formula & space group & functional & calculated energy gap [eV] \\
\hline
C₁₂H₁₁AgF₃N₃O₃S₂ & #2 & r2SCAN+rVV10 & 2.96 \\
CrIn₂O₆Zn & #1 & HSE06 & 2.33 \\
FFeK₂S₂ & #164 & r2SCAN & 0.76 \\
smithsonite (zinc carbonate) & #167 & GW (G0W0 from r2SCAN) & 6.93 \\